Calculated properties

hydroxylated monoclinic HfO2(-111) with 2.3×10¹⁴ cm⁻² terminal and 2.3×10¹⁴ cm⁻² bridging OH groups, reaction O-H* + GaEt3 → O-GaEt2* + C2H6 (first ligand exchange), slab model with a 1.31 nm² lateral cell
functional: HSE06-D3(BJ)//r2SCAN+rVV10
remark: not checked against measurements
adsorption energy before reaction (negative if bound): -1.71 eV
E(separated products, best site found) − E(separated reactants): -2.55 eV

InF3(01-12), ligand transfer F* + SiCl4 → Cl* + SiFCl3, which hands Cl to a top In atom (originally bonded to 6 F), periodic surface cell, 1.17 nm² in area
functional: RPBE//r2SCAN+rVV10
remark: not checked against measurements
adsorption energy before reaction (negative if bound): 0.37 eV
energy change of reaction, separated reactants to products after desorption: -0.68 eV
ΔE_rxn (separated reactants → adsorbed products, before desorption): -0.13 eV
energy of the desorbed gaseous product relative to its adsorbed state: -0.54 eV

non-crystalline SiO2 with 4.1 surface OH per nm², reaction O-SiMe(OMe)2* + H2O → O-SiMe(OH)(OMe)* + MeOH (co-reactant's ligand exchange; following O-H* + SiMe(OMe)3 → O-SiMe(OMe)2* + MeOH; the grafted Si is bonded to one O of the surface), slab model with a 1.45 nm² lateral cell
functional: ωB97M-V//r2SCAN+rVV10 with a CCSD(T) cluster correction
remark: not checked against measurements; one patch of a glass that a learned potential made
adsorption energy before reaction (negative if bound): -0.47 eV
energy change on going from the separated reactants to the separated products: 0.24 eV
ΔE_rxn from the separated reactants to the adsorbed products, prior to desorption: -0.20 eV
energy needed to release the adsorbed product into the gas phase: 0.44 eV

H-terminated Si0.5Ge0.5(100)-(2×1) with one H per dimer atom, etch step (*GeH)(*Si)2Si(OH) + H2O(g) → (*Si)2Si(OH)2 + *GeH2 (H2O breaking the Si-Ge dimer bond), Si site with initial bond lengths Si–O 1.66 Å, Si–Si 2.35 and 2.36 Å, Si–Ge 2.47 Å, cleavage of the 2.47 Å bond, 1.22 nm² surface cell
functional: RPBE//r2SCAN+rVV10
remark: not checked against measurements; one random arrangement of the alloy
reactant adsorption energy (negative if bound): -0.15 eV
product energy minus the sum of the isolated reactant energies: -0.35 eV

GaN(0001), with three F for every four top Ga atoms, etch step *GaF + HF(g) → *GaF-F + H (on 1 N) (HF splitting its H-F bond), at one NGa₄ unit with initial-state N–Ga distances of 1.95, 1.95, 1.95 and 1.97 Å, lateral cell area 1.05 nm²
functional: r2SCAN+rVV10
remark: not checked against measurements; the polar slab has an unscreened field
adsorption energy before reaction (negative if bound): -1.31 eV
reaction energy with the separated reactants as the zero of energy: -0.69 eV

otherwise H-covered Si(001)-2×1, reaction SiH3CH3(g) → SiH3* + CH3* (dissociative adsorption) at the two atoms of one dimer (bare Si and bare Si), 2.36 nm² cell
functional: HSE06-D3(BJ)//r2SCAN+rVV10 with a ωB97M-V cluster correction
remark: not checked against measurements
adsorption energy before reaction (negative if bound): -0.55 eV
reaction energy with the separated reactants as the zero of energy, to the product: -2.42 eV

NH2/NH-terminated β-Si3N4(0001) (6.0 NH2/nm², 6.0 NH/nm²), etch step (*N)2(*NH)GeF + HF(g) → (*N)2GeF2···*NH2 (HF adding across the Ge-N back bond (to *NH); Ge in place of the reacting Si atom), simulation box with 1.50 nm² in-plane area
functional: RPBE//r2SCAN+rVV10
remark: not checked against measurements
reactant adsorption energy (negative if bound): -0.49 eV
product energy minus the sum of the isolated reactant energies: 0.45 eV

otherwise H-covered 4H-SiC(000-1), reaction NH3(g) → NH2* + H* (dissociative adsorption) at two neighbouring top atoms (bare C and bare C), 0.98 nm² cell
functional: RPBE//r2SCAN+rVV10
remark: not checked against measurements
adsorption energy before reaction (negative if bound): -0.58 eV
reaction energy with the separated reactants as the zero of energy, to the product: -2.47 eV

Ge(100)-(2×1), with one Br on each dimer atom, etch step (*Ge)2GeBr2 + HF(g) → (*Ge)GeBr2F + *GeH (HF breaking the Ge-Ge back bond; once the site has reacted with 1 Br2), 1.28 nm² cell
functional: rev-vdW-DF2//r2SCAN+rVV10
remark: not checked against measurements; includes the strain of a crowded layer
reactant adsorption energy (negative if bound): -0.19 eV
reaction energy at the most favourable site found (product relative to separated reactants): 0.49 eV

bare Cu(111), reaction W(CO)6 → W(CO)5* + CO* (dissociative adsorption), 0.88 nm² cell
functional: RPBE//r2SCAN+rVV10
remark: not checked against measurements
adsorption energy before reaction (negative if bound): 1.94 eV
reaction energy with the separated reactants as the zero of energy, to the product: 0.74 eV

defective α-AlF3(01-12) surface with one AlF3 added as an ad-unit, ligand transfer F* + SiHCl(CH3)2 → Cl* + SiHF(CH3)2, which hands Cl to the added Al atom (originally bonded to 5 F), periodic surface cell, 1.92 nm² in area
functional: RPBE//r2SCAN+rVV10
remark: not checked against measurements
adsorption energy before reaction (negative if bound): -0.08 eV
energy change of reaction, separated reactants to products after desorption: 0.24 eV
ΔE_rxn (separated reactants → adsorbed products, before desorption): 1.02 eV
energy of the desorbed gaseous product relative to its adsorbed state: -0.77 eV
ΔE_rxn (separated reactants → separated products, lowest-energy surface configuration found): -0.03 eV

bare alpha-MoO3(010), ligand transfer O* + MoF6 → O-MoF5* + F*, which hands F to a top Mo atom (originally bonded to 6 O), periodic surface cell, 1.29 nm² in area
functional: HSE06-D3(BJ)//r2SCAN+rVV10
remark: not checked against measurements; the slab may be too thin
adsorption energy before reaction (negative if bound): -0.37 eV
reaction energy with the separated reactants as the zero of energy: 0.47 eV

bare alpha-Al2O3(0001), etch step *Al + *OH + HF(g) → *Al-F + H2O(g) (HF turning OH into H2O; once the site has reacted with 1 HF), periodic surface cell, 1.37 nm² in area
functional: ωB97M-V//r2SCAN+rVV10
remark: not checked against measurements
adsorption energy before reaction (negative if bound): -0.67 eV
best-site net reaction energy including product desorption, relative to the separated reactants: -0.15 eV

otherwise H-terminated InN(0001), reaction H2(g) + CH3* → H* + CH4(g) (exchange with a surface group; the molecule's H atom bonds to the surface group's C atom, and the rest of the molecule stays on the surface) at a surface In atom, H on 3 of every 4 surface atoms, including a neighbouring In, 1.30 nm² slab cell
functional: rev-vdW-DF2//r2SCAN+rVV10
remark: not checked against measurements
adsorption energy before reaction (negative if bound): -0.13 eV
energy change on going from the separated reactants to the separated products: -0.23 eV
ΔE_rxn from the separated reactants to the adsorbed products, prior to desorption: -0.49 eV
energy needed to release the adsorbed product into the gas phase: 0.26 eV

adsorbate-free Ir(111), reaction TaCl5 → TaCl4* + Cl* (dissociative adsorption), slab model with a 1.02 nm² lateral cell
functional: RPBE//r2SCAN+rVV10
remark: not checked against measurements
adsorption energy before reaction (negative if bound): -0.02 eV
reaction energy with the separated reactants as the zero of energy, to the product: -0.11 eV
reaction energy relative to the separated reactants, product at the best site found: -0.21 eV

clean bixbyite In2O3(111) surface, etch step F2(g) → F (on 1 In and 1 O) + F (on 2 In) (F2 breaking its F-F bond), simulation box with 1.78 nm² in-plane area
functional: r2SCAN+rVV10
remark: not checked against measurements
reactant adsorption energy (negative if bound): -0.46 eV
product energy minus the sum of the isolated reactant energies: -2.99 eV